Calculated properties

Within rev-vdW-DF2, the (112̄0) surface of Si₄CGe₃ (space group P3m1, No. 156) (5.5 Å film) (remark: doubtful) is found to have a near-Fermi-level density of states (DOS, window half-width ≈ 0.2 eV) of 0.192 states/eV per atom.
Within r2SCAN+rVV10, the (110) surface of VCo₄Al₅ (space group P4/mmm, No. 123) (7.9 Å film) is found to have a near-Fermi-level density of states (DOS, window half-width ≈ 0.2 eV) of 0.629 states/eV per atom.
Within HSE06, the (100) surface of YAu₂Ga₂ (space group I4/mmm, No. 139) (6.0 Å film) is found to have a near-Fermi-level density of states (DOS, window half-width ≈ 0.2 eV) of 0.548 states/eV per atom.
Within optB88-vdW, the (100) surface of ZrNbSb (space group Pnma, No. 62) (14.7 Å film) is found to have a near-Fermi-level density of states (DOS, window half-width ≈ 0.2 eV) of 0.708 states/eV per atom.
Within r2SCAN, a (001)-cut slab of Ti₂MoGe₂Si₄ (about 13 Å thick (on the ordered crystal's own axes), with Sn for the outermost Si) is found to have a near-Fermi-level density of states (DOS, window half-width ≈ 0.2 eV) of 0.354 states/eV per atom, a spin polarisation in the vicinity of the Fermi level of 6.37 % and a maximum atom-resolved spin moment of 1.018 μ_B.
Within HISS+SOC, the (010) surface of Y₅TiN₆ (space group C2/m, No. 12) (5.0 Å film) is found to have a near-Fermi-level density of states (DOS, window half-width ≈ 0.2 eV) of 0.209 states/eV per atom.
Within PBEsol, the (100) surface of InSnBi (space group I4mm, No. 107) (3.6 Å film) is found to have a near-Fermi-level density of states (DOS, window half-width ≈ 0.2 eV) of 0.558 states/eV per atom.
Within PBEsol, the (101̄0) surface of Pt₂NiAl₄ (space group R3̄m, No. 166) (4.8 Å film) is found to have a near-Fermi-level density of states (DOS, window half-width ≈ 0.2 eV) of 0.438 states/eV per atom.
The (010) surface of Y7Pt2Se2 (space group Imm2) (22.6 Å film) was studied in HSE06, where its near-Fermi-level density of states (DOS, window half-width ≈ 0.2 eV) equals 0.657 states/eV per atom.
The (100) surface of NiSbAs (space group Pmn2₁, No. 31) (9.3 Å film) was studied in HSE06, where its near-Fermi-level density of states (DOS, window half-width ≈ 0.2 eV) equals 0.286 states/eV per atom.
The (100) surface of ScNi₂B₂C (space group I4/mmm, No. 139) (10.0 Å film) was studied in LDA, where its near-Fermi-level density of states (DOS, window half-width ≈ 0.2 eV) equals 0.530 states/eV per atom.
Within r2SCAN, the (110) surface of Sr₂Au₂Bi (space group Cmmm, No. 65) (4.5 Å film) is found to have a near-Fermi-level density of states (DOS, window half-width ≈ 0.2 eV) of 0.271 states/eV per atom.
The (100) surface of Ta₂Pd (space group P4/nmm, No. 129) (8.2 Å film) was studied in rVV10, where its near-Fermi-level density of states (DOS, window half-width ≈ 0.2 eV) equals 1.035 states/eV per atom.
The (100) surface of Ni₂AuCu (space group I4̄m2, No. 119) (7.3 Å film) was studied in r2SCAN, where its near-Fermi-level density of states (DOS, window half-width ≈ 0.2 eV) equals 0.689 states/eV per atom, its spin polarisation in the vicinity of the Fermi level equals -59.49 % and its maximum atom-resolved spin moment equals 0.871 μ_B.
Within PBEsol, the (112̄0) surface of Co₂PdNi₄ (space group R3̄m, No. 166) (6.3 Å film) is found to have a near-Fermi-level density of states (DOS, window half-width ≈ 0.2 eV) of 1.409 states/eV per atom, a spin polarisation in the vicinity of the Fermi level of -77.62 % and a maximum atom-resolved spin moment of 1.981 μ_B.
Within LDA, the (001) surface of Pd₆Al₅ (space group Immm, No. 71) (19.3 Å film) is found to have a near-Fermi-level density of states (DOS, window half-width ≈ 0.2 eV) of 0.395 states/eV per atom.